[ωB97M-V/C-PCM//B3LYP-D4] the aqueous oxidation of the Si-Si bond of SiH-Si under the dimer of a nine-atom cage cut from Si(100) and capped with H (a cluster model of silicon) by peracetic acid, 3 further explicit waters, etchant at 1 mol/L, multistep oxidation (remark: this method missed its lab check; no saddle was found, so a constrained structure stands in for it): Gibbs energy of the first transition state relative to the separated reactants (Si-O forms, 25 °C) = 102.4 kJ/mol
[rev-vdW-DF2] CH3CH2CHCH2 adsorbed on the Ir(100) surface (remark: this method missed its lab check on binding energies): harmonic free energy of adsorption at 10 Pa (200 °C) = -0.47 eV, harmonic free energy of adsorption at 10 Pa (300 °C) = -0.19 eV, harmonic free energy of adsorption at 10 Pa (400 °C) = 0.08 eV
[rev-vdW-DF2//r²SCAN+rVV10] clean Si0.5Ge0.5(100)-p(2×2) with buckled dimers, etch step CH3Cl(g) → CH3 (on 1 Ge) + Cl (on 1 Si) (CH3Cl breaking its C-Cl bond), 1.22 nm² slab model (remark: not checked against measurements; one random arrangement of the alloy): adsorption energy before reaction (negative if bound) = -0.53 eV, reaction energy (from the separated reactants to the product) = -2.44 eV
[LC-ωPBE] Si dangling bond back-bonded to two Si and one O near the Al2O3/Si(001) interface, 0.6 Å into the Si from interface 2, the lower (001) face of Si against Al2O3, total charge 0, reaction: Si• + HF → Si-F + H (remark: one path at one site in one model; the released atom ends up bonded, not free; an end point may not be fully relaxed; more than one step, with one saddle converged; not checked against measurements): reverse barrier = 2.03 eV
[HSE06] ordered Hf0.5Zr0.5O2 (Pc, monoclinic), Sc–vacancy complex (Sc_Hf–V_O), polar orthorhombic phase, Hf and Zr in alternate (001) planes, charge 0, spin 1/2, on the O site with 2 Hf and 1 Zr at a mean 2.11 Å, about C1 symmetry, nucleus: Sc with 6 O at 2.11 to 2.29 Å, part of the defect, 3.91 Å from the atom with the most spin (remark: not checked against measurements): quadrupole coupling eQVzz/h of ⁴⁵Sc = -24.9 MHz, field-gradient asymmetry η = 0.59
[PBEsol on HSE06 geometries] amorphous Al2O3 on amorphous SiO2, O vacancy (charge 0; 3.7 Å into the amorphous Al2O3 from the interface; nearest its centre are Al at 1.5 Å, Al at 1.6 Å and Al at 1.8 Å) in a stack (remark: atoms' shifts narrowly missed their lab check; one small model of the interface): initial-state O 1s binding-energy shift caused by the defect (one atom 2.7 Å from the defect's centre, the 2nd highest in value of 3 sorts there) = 0.04 eV, initial-state O 1s binding-energy shift caused by the defect (one atom 2.7 Å from the defect's centre, the highest in value of 3 sorts there) = 0.17 eV, initial-state O 1s binding-energy shift caused by the defect (one atom 2.8 Å from the defect's centre, the lower in value of 2 sorts there) = -0.06 eV, initial-state O 1s binding-energy shift caused by the defect (one atom 2.8 Å from the defect's centre, the higher in value of 2 sorts there) = 0.08 eV, initial-state Al 2p binding-energy shift caused by the defect (one atom 2.8 Å from the defect's centre) = 0.02 eV, initial-state O 1s binding-energy shift caused by the defect (one atom 2.9 Å from the defect's centre) = -0.06 eV
[transition-state theory on HSE06-D3(BJ)//r²SCAN+rVV10] otherwise H-terminated Si(001)-(2×1) with rebonded SB steps, reaction Ge2H6(g) → Ge2H5* + H* (dissociative adsorption) at the two atoms of the upper terrace's last dimer (bare Si and bare Si), lateral cell area of 4.73 nm² (remark: r2SCAN+rVV10 missed its lab check on barriers): log10 of the rate constant of crossing the barrier in s⁻¹ (from the adsorbed state, 800 °C) = 11.5, log10 of the rate constant of crossing the barrier in s⁻¹ (from the adsorbed state, 1000 °C) = 11.6
[TASK on r²SCAN+rVV10 geometries] short-circuited W(110)/Pca2_1-ZrO2(001)/W(110) heterostructure, 8 cation planes thick, bcc W strained to fit the film, abrupt single-domain model, polarization counted from cubic fluorite, with 1/2 O removed and 1/2 N added for each outermost cation at its top interface, polarized away from the top interface (remark: not checked against measurements): out-of-plane electric field in the film (negative if it opposes the polarization) = 2.7 MV/cm
[harmonic transition-state theory on optB88-vdW//rev-vdW-DF2] reaction Rh(hfac)(CO)2* → Rh(hfac)(CO)* + CO* on Rh(211) precovered with 5.6 NH per nm², 1.78 nm² cell, hfac: hexafluoroacetylacetonate (remark: the same calculation in rev-vdW-DF2 missed its lab check on clean surfaces' barriers; may be too fast, as any rise to the separated fragments isn't counted): log10 of the forward rate constant in s⁻¹ (200 °C) = 13.0, log10 of the forward rate constant in s⁻¹ (300 °C) = 13.1, log10 of the forward rate constant in s⁻¹ (400 °C) = 13.1, log10 of the reaction probability per collision from the gas (300 °C, if the layer doesn't block it) = 0.0
[r²SCAN+rVV10] monoclinic-phase HfO2(-111) with no adsorbates, reaction ZrCp(NMe2)3 → Zr(C5H5)(NMe2)2* + NMe2* (dissociative adsorption), lateral cell area of 1.31 nm² (remark: this method missed its lab check on barriers): transition-state energy (relative to the separated reactants) = -2.07 eV, reverse barrier = 1.37 eV
[r²SCAN on PBEsol geometries] Ru (P63/mmc, hexagonal), W randomly substituted for Ru, c = 6.2/100 per lattice site: density of states at the Fermi level = 0.74 states/(eV atom)
[r²SCAN+rVV10] silanol-terminated SiO2(101) in the α-cristobalite structure, αOH = 4.9 OH/nm² (single silanols only), reaction O-Ga(NMe2)2* + H → O-Ga(NMe2)* + HNMe2 (ligand's removal by a hydrogen atom; following O-H* + Ga(NMe2)3 → O-Ga(NMe2)2* + HNMe2; the grafted Ga is bonded to one O and one OH of the surface), lateral cell area of 1.63 nm² (remark: the saddle may be that of another motion): zero-point correction to the activation barrier (from the adsorbed state) = 0.00 eV, zero-point correction to the transition-state energy (relative to the separated reactants) = 0.03 eV
[DD-r²SCAN] bixbyite In2O3 (Ia-3), Ga on In's site next to W on In's site, in its lowest form at each charge (remark: not checked against measurements): lowest principal value of the elastic dipole (positive if it expands the crystal) (charge +3, Fermi level at the valence band top) = -9.3 eV, middle principal value of the elastic dipole (positive if it expands the crystal) (charge +3, Fermi level at the valence band top) = -8.6 eV, highest principal value of the elastic dipole (positive if it expands the crystal) (charge +3, Fermi level at the valence band top) = -7.5 eV
[LAK on r²SCAN geometries] AlP (F-43m) with S replacing 3.12% of the P atoms (7.6×10²⁰ cm⁻³), periodic neutral impurities, r2SCAN lattice of the undoped host, spin-orbit coupling neglected (remark: the same calculation in HSE06 missed its lab check): optical effective mass (undoped host with as many electrons in rigid bands) = 0.450 m_e, unscreened plasma energy (undoped host with as many electrons in rigid bands) = 1.53 eV
[ωB97X-D3(BJ)] gas-phase silyl group transfer between InF3 and SiH2Cl2 producing In(SiHCl2)F2 and HF: reaction entropy at 298 K and 1 bar = -9.1 J/(mol K), zero-point contribution to the reaction enthalpy = -0.2 kJ/mol
[LAK on r²SCAN geometries] non-crystalline In-Ga oxide of metal composition In:Ga = 1:2, O atom (bonded to 1 In and 2 Ga; 3.01 Å from the defect) at interstitial H (charge +1; as a hydroxyl; nearest metals Ga at 2.4 Å, In at 2.6 Å, In at 2.7 Å, In at 3.0 Å and Ga at 3.1 Å) (remark: such values missed their lab check; a learned potential made the glass): quadrupole coupling C_Q of ¹⁷O = 4.31 MHz